ωB97M-V//ωB97X-D3(BJ) run on gaseous CoOF, name: fluorooxocobalt finished: Co 3d character of the excess-electron orbital in the relaxed anion = 52 %, Co 4s character of the excess-electron orbital in the relaxed anion = 39 %, O 2p character of the excess-electron orbital in the relaxed anion = 8 %, root-mean-square (RMS) radius of the orbital occupied by the extra electron in the geometry-optimized anion = 1.3 Å